DFT results

formula & space group & system & functional & remark & result \\
\hline
Pr$_2$Fe$_2$O$_3$Se$_2$ & I4/mmm & (001)-plane biaxial strain: +1.5% & PET-OMat-S (machine-learned potential) & - & E$_{strained}$ − E$_{unstrained}$ 4.775 meV per atom; mean in-plane stress σ$_∥$ (positive = tensile) 2.860 GPa \\
NiAl$_4$ & I4/m & (001)-plane biaxial strain: +2.4%, cell clamped out of plane & PET-OMat-S (machine-learned potential) & - & E$_{strained}$ − E$_{unstrained}$ 10.99 meV per atom; mean in-plane stress σ$_∥$ (positive = tensile) 4.926 GPa \\
L11 PtCu & R-3m & (10-10)-plane biaxial strain: +1.6% & PET-OMAD-S (machine-learned potential) & - & E$_{strained}$ − E$_{unstrained}$ 6.835 meV per atom; mean in-plane stress σ$_∥$ (positive = tensile) 4.972 GPa \\
anatase titanium(IV) oxide & I4$_1$/amd & (001)-plane biaxial strain: +2%, cell clamped out of plane & PET-OMat-S (machine-learned potential) & - & E$_{strained}$ − E$_{unstrained}$ 12.96 meV per atom; mean in-plane stress σ$_∥$ (positive = tensile) 8.370 GPa \\
PbHg$_3$SSe$_3$ & P3m1 & (0001)-plane biaxial strain: -4.5% & PET-MAD-S 1.6+D3(BJ) (machine-learned potential) & - & E$_{strained}$ − E$_{unstrained}$ 26.32 meV per atom; mean in-plane stress σ$_∥$ (positive = tensile) -3.080 GPa \\
Pb$_4$SnS$_5$ & R-3m & +4.5% [11-20]/[1-100] shear strain & r²SCAN & - & E$_{strained}$ − E$_{unstrained}$ 5.664 meV per atom; shearing stress 1.533 GPa \\
Bi2O3 & P31c & -3.6% biaxial strain in the (0001) plane & GGA-PBEsol & - & E$_{strained}$ − E$_{unstrained}$ 20.71 meV per atom; mean in-plane stress σ$_∥$ (positive = tensile) -6.538 GPa \\
Sc$_2$S$_2$Se & Immm & +1.5% [001]/[100] shear strain & SCAN+rVV10 & - & E$_{strained}$ − E$_{unstrained}$ 0.712 meV per atom; shearing stress 0.573 GPa \\
CrCoPt$_2$ & P4/mmm & (001)-plane biaxial strain: +4.5% & MACE-MPA-0 (machine-learned potential) & - & E$_{strained}$ − E$_{unstrained}$ 47.81 meV per atom; mean in-plane stress σ$_∥$ (positive = tensile) 10.60 GPa \\
Ag$_3$TaSSe$_3$ & R3m & (11-20)-plane biaxial strain: -1% & PET-OMat-S (machine-learned potential) & - & E$_{strained}$ − E$_{unstrained}$ 0.686 meV per atom; mean in-plane stress σ$_∥$ (positive = tensile) -0.373 GPa \\
ordered In$_{0.6}$Al$_{0.4}$P$_{0.2}$Sb$_{0.8}$ & C2 & (001)-plane biaxial strain: +3%, cell clamped out of plane & r²SCAN & doubtful: two programs disagree under PBEsol & E$_{strained}$ − E$_{unstrained}$ 19.96 meV per atom \\
PdAuIn & I4mm & -2.25% uniaxial strain along [001] & PET-OMAD-S (machine-learned potential) & - & E$_{strained}$ − E$_{unstrained}$ 1.419 meV per atom; tension-positive uniaxial stress -1.285 GPa \\
Mg3BN3 & P4/mmm & +1% biaxial strain in the (001) plane & MACE-MPA-0 (machine-learned potential) & - & E$_{strained}$ − E$_{unstrained}$ 1.322 meV per atom; mean in-plane stress σ$_∥$ (positive = tensile) 1.924 GPa \\
InGaAl3P5 & R3m & +3.6% biaxial strain in the (0001) plane, other dimensions held & PET-MAD-S 1.6 (machine-learned potential) & - & E$_{strained}$ − E$_{unstrained}$ 30.42 meV per atom; mean in-plane stress σ$_∥$ (positive = tensile) 5.864 GPa \\
Ni$_4$Pt$_4$Cu & I4/mmm & (110)-plane biaxial strain: +3% & EAM (force field) & - & E$_{strained}$ − E$_{unstrained}$ 8.946 meV per atom; mean in-plane stress σ$_∥$ (positive = tensile) 3.613 GPa \\
rhombohedral perovskite lanthanum aluminium oxide & - & +1.5% [0001]/[11-20] shear strain & PET-OMat-S (machine-learned potential) & - & E$_{strained}$ − E$_{unstrained}$ 0.475 meV per atom; shearing stress 1.407 GPa \\
LaYScAlO$_6$ & R3 & -0.5% [11-20] uniaxial strain & r²SCAN & - & E$_{strained}$ − E$_{unstrained}$ 0.253 meV per atom; tension-positive uniaxial stress -1.138 GPa \\
wolframite-type gallium orthotantalate & P2/c & (010)-plane biaxial strain: +2% & PET-OMAD-S (machine-learned potential) & - & E$_{strained}$ − E$_{unstrained}$ 8.970 meV per atom; mean in-plane stress σ$_∥$ (positive = tensile) 6.697 GPa \\
SnHg3S4 & P-43m & +1% biaxial strain in the (001) plane & PET-OMAD-S+D3(BJ) (machine-learned potential) & - & E$_{strained}$ − E$_{unstrained}$ -0.044 meV per atom; mean in-plane stress σ$_∥$ (positive = tensile) 0.017 GPa \\
Y$_2$Cu$_4$As$_5$ & I4/mmm & [110] axis strained by +1.6%, remaining dimensions unchanged & PET-MAD-S 1.6 (machine-learned potential) & - & E$_{strained}$ − E$_{unstrained}$ 2.038 meV per atom; tension-positive uniaxial stress 2.241 GPa \\
Al$_4$N$_2$AsSb & Pmm2 & (100)-plane biaxial strain: +2%, cell clamped out of plane & PET-OMAD-S (machine-learned potential) & doubtful: it relaxed to a cell whose proportions differ from the given one's by over 8% & E$_{strained}$ − E$_{unstrained}$ 7.130 meV per atom; mean in-plane stress σ$_∥$ (positive = tensile) 3.156 GPa \\
LaCoNb$_2$O$_7$Br & P4/mmm & (001)-plane biaxial strain: -1.5% & PET-OMat-S (machine-learned potential) & - & E$_{strained}$ − E$_{unstrained}$ 4.145 meV per atom; mean in-plane stress σ$_∥$ (positive = tensile) -2.841 GPa \\
Y$_2$Ir$_6$B & Fm-3m & (001)-plane biaxial strain: -2% & r²SCAN & doubtful & E$_{strained}$ − E$_{unstrained}$ 16.50 meV per atom \\
ordered Hg$_{0.4}$Zn$_{0.6}$S & R3m & -1% [1-100] uniaxial strain & r²SCAN & - & E$_{strained}$ − E$_{unstrained}$ 0.433 meV per atom; tension-positive uniaxial stress -0.626 GPa \\